Calculated properties

When polar o-Hf₀.₅Zr₀.₅O₂ with 6.25% of the cations replaced by Gd and 1.56% of the O sites left vacant as compensation ((111) film at -1% biaxial strain, one quasi-random Hf15Zr15Gd2O63 cell, single domain, axis 1 the long one and 3 along the polarization as counted from fluorite) is calculated with LDA (remark: not checked against measurements), the clamped-film piezoelectric coefficient d33,f along the film normal is -2.52 pm/V.
We ran LDA on polar orthorhombic (Pca21) HfO2 ((011) film at +1% biaxial strain, single domain, axis 1 the long one and 3 along the polarization as counted from fluorite) (remark: not checked against measurements) and found that its clamped-film piezoelectric coefficient d33,f along the film normal is -1.73 pm/V.
We ran PBEsol on polar o-Hf₀.₅Zr₀.₅O₂ with 6.25% of the cations replaced by La and 1.56% of the O sites left vacant as compensation ((111) film at 0% biaxial strain, one quasi-random Hf15Zr15La2O63 cell, single domain, axis 1 the long one and 3 along the polarization as counted from fluorite) (remark: not checked against measurements) and found that its clamped-film piezoelectric coefficient d33,f along the film normal is -3.22 pm/V.
We ran PBEsol on polar o-ZrO₂ with 3.12% of the cations replaced by Sr and 1.56% of the O sites left vacant as compensation ((001) film at 0% biaxial strain, one quasi-random Zr31SrO63 cell, single domain, axis 1 the long one and 3 along the polarization as counted from fluorite) (remark: not checked against measurements) and found that its clamped-film piezoelectric coefficient d33,f along the film normal is -4.27 pm/V.
When scandium-doped wurtzite GaN (8.33% of cation sites) ((0001) film at +3% biaxial strain, one quasi-random Ga44Sc4N48 cell, single domain) is calculated with r²SCAN+rVV10 (remark: this method missed its lab check), the clamped-film piezoelectric coefficient d33,f along the film normal is 5.19 pm/V.
When Ce-alloyed polar Pca2₁ Hf₀.₅Zr₀.₅O₂ with Ce on 6.25% of cation sites ((001) film at -3% biaxial strain, one quasi-random Hf15Zr15Ce2O64 cell, single domain, axis 1 the long one and 3 along the polarization as counted from fluorite) is calculated with r2SCAN (remark: not checked against measurements; functionals disagree widely), the clamped-film piezoelectric coefficient d33,f along the film normal is -1.03 pm/V.
When gadolinium-doped wurtzite GaN (16.7% of cation sites) ((0001) film at 0% biaxial strain, one quasi-random Ga40Gd8N48 cell, single domain) is calculated with LDA (remark: the same calculation in r2SCAN+rVV10 missed its lab check), the clamped-film piezoelectric coefficient d33,f along the film normal is 4.41 pm/V.
When polar o-Hf₀.₅Zr₀.₅O₂ with 3.12% of the cations replaced by Ca and 1.56% of the O sites left vacant as compensation ((111) film at +2% biaxial strain, one quasi-random Zr16Hf15CaO63 cell, single domain, axis 1 the long one and 3 along the polarization as counted from fluorite) is calculated with r2SCAN (remark: not checked against measurements), the clamped-film piezoelectric coefficient d33,f along the film normal is -0.23 pm/V.
When cation-deficient wurtzite Al₀.₇₅Sc₀.₂₅N with 2.08% of cation sites vacant to compensate Hf on 6.25% of cation sites ((0001) film at -2% biaxial strain, one quasi-random Al32Sc12Hf3N48 cell, single domain) is calculated with LDA (remark: the same calculation in r2SCAN+rVV10 missed its lab check), the clamped-film piezoelectric coefficient d33,f along the film normal is 11.09 pm/V.
When scandium-doped wurtzite AlN (41.7% of cation sites) (stress-free, one quasi-random Al28Sc20N48 cell, single domain) is calculated with PBEsol (remark: functionals disagree widely), the piezoelectric strain coefficient d33,f of a laterally clamped film, along c is 22.38 pm/V.
When Ti-alloyed polar Pca2₁ Hf₀.₅Zr₀.₅O₂ with Ti on 12.5% of cation sites (stress-free, one quasi-random Hf14Zr14Ti4O64 cell, single domain, axis 1 the long one and 3 along the polarization as counted from fluorite) is calculated with r2SCAN (remark: not checked against measurements; functionals disagree widely), the piezoelectric strain coefficient d33,f of a laterally clamped film, along c is -6.26 pm/V.
We ran LDA on polar o-HfO₂ with 6.25% of the cations replaced by Al and 1.56% of the O sites left vacant as compensation ((001) film at +2% biaxial strain, one quasi-random Hf30Al2O63 cell, single domain, axis 1 the long one and 3 along the polarization as counted from fluorite) (remark: not checked against measurements) and found that its clamped-film piezoelectric coefficient d33,f along the film normal is -4.89 pm/V.
When wurtzite ZnO with Mg on 50% of the cation sites ((0001) film at +2% biaxial strain, one quasi-random Zn24Mg24O48 cell, single domain) is calculated with PBEsol (remark: the same calculation in r2SCAN+rVV10 missed its lab check), the clamped-film piezoelectric coefficient d33,f along the film normal is 16.17 pm/V.
When polar orthorhombic (Pca21) Hf0.5Zr0.5O2 with Mg on 6.25% of the cation sites and compensating vacancies on 3.12% of the O sites ((001) film at -2% biaxial strain, one quasi-random Hf15Zr15Mg2O62 cell, single domain, axis 1 the long one and 3 along the polarization as counted from fluorite) is calculated with PBEsol (remark: not checked against measurements), the clamped-film piezoelectric coefficient d33,f along the film normal is 0.39 pm/V.
When polar o-HfO₂ with 6.25% of the cations replaced by Er and 1.56% of the O sites left vacant as compensation ((001) film at 0% biaxial strain, one quasi-random Hf30Er2O63 cell, single domain, axis 1 the long one and 3 along the polarization as counted from fluorite) is calculated with LDA (remark: not checked against measurements), the clamped-film piezoelectric coefficient d33,f along the film normal is -3.54 pm/V.
We ran r²SCAN+rVV10 on polar orthorhombic (Pca21) ZrO2 with Al on 12.5% of the cation sites, Ge on 6.25% of the cation sites and compensating vacancies on 3.12% of the O sites (stress-free, one quasi-random Zr26Al4Ge2O62 cell, single domain, axis 1 the long one and 3 along the polarization as counted from fluorite) (remark: not checked against measurements; the polar phase is strongly distorted) and found that its piezoelectric strain coefficient d33,f of a laterally clamped film, along c is -8.37 pm/V.
When boron-doped wurtzite AlN (16.7% of cation sites) ((0001) film at +2% biaxial strain, one quasi-random Al40B8N48 cell, single domain) is calculated with LDA (remark: the same calculation in r2SCAN+rVV10 missed its lab check), the clamped-film piezoelectric coefficient d33,f along the film normal is 5.94 pm/V.
When ferroelectric orthorhombic (Pca2_1) Hf₀.₅Zr₀.₅O₂ with 1.56% uncompensated oxygen vacancies (per O site) ((111) film at +2% biaxial strain, one quasi-random Hf16Zr16O63 cell, single domain, axis 1 the long one and 3 along the polarization as counted from fluorite) is calculated with r2SCAN (remark: not checked against measurements), the clamped-film piezoelectric coefficient d33,f along the film normal is -1.57 pm/V.
We ran LDA on polar orthorhombic (Pca21) HfO₂ with Al on 12.5% of the cation sites and F on 6.25% of the anion sites (stress-free, one quasi-random Hf28Al4O60F4 cell, single domain, axis 1 the long one and 3 along the polarization as counted from fluorite) (remark: not checked against measurements; a more distorted form of the stress-free polar phase is lower) and found that its piezoelectric strain coefficient d33,f of a laterally clamped film, along c is -3.57 pm/V.
When nitrogen-doped polar orthorhombic HfO₂ (space group Pca2_1), N on 3.12% of anion sites, compensating V_O on 1.56% of O sites ((111) film at 0% biaxial strain, Hf32O61N2 cell, single domain, axis 1 the long one and 3 along the polarization as counted from fluorite) is calculated with r2SCAN (remark: not checked against measurements), the clamped-film piezoelectric coefficient d33,f along the film normal is -1.61 pm/V.
When cation-deficient wurtzite AlN with 2.08% of cation sites vacant to compensate Hf on 6.25% of cation sites ((0001) film at -3% biaxial strain, one quasi-random Al44Hf3N48 cell, single domain) is calculated with r2SCAN (remark: the same calculation in r2SCAN+rVV10 missed its lab check), the clamped-film piezoelectric coefficient d33,f along the film normal is 2.54 pm/V.
We ran HSE06 on charge-compensated Y/Ti co-doped polar orthorhombic ZrO₂ (Pca2_1) with Y on 6.25% and Ti on 3.12% of cation sites and vacancies on 1.56% of O sites (stress-free, one quasi-random Zr29Y2TiO63 cell, single domain, axis 1 the long one and 3 along the polarization as counted from fluorite) (remark: not checked against measurements; functionals disagree widely) and found that its piezoelectric strain coefficient d33,f of a laterally clamped film, along c is -13.49 pm/V.
We ran r²SCAN+rVV10 on polar orthorhombic (Pca21) ZrO2 with Y on 12.5% of the cation sites and Mo on 6.25% of the cation sites (stress-free, one quasi-random Zr26Y4Mo2O64 cell, single domain, axis 1 the long one and 3 along the polarization as counted from fluorite) (remark: not checked against measurements) and found that its piezoelectric strain coefficient d33,f of a laterally clamped film, along c is -5.86 pm/V.
We ran PBEsol on charge-compensated Al/Sc co-doped polar orthorhombic Hf₀.₅Zr₀.₅O₂ (Pca2_1) with Al on 6.25% and Sc on 6.25% of cation sites and vacancies on 3.12% of O sites (stress-free, one quasi-random Hf14Zr14Al2Sc2O62 cell, single domain, axis 1 the long one and 3 along the polarization as counted from fluorite) (remark: not checked against measurements; a more distorted form of the stress-free polar phase is lower) and found that its piezoelectric strain coefficient d33,f of a laterally clamped film, along c is -7.15 pm/V.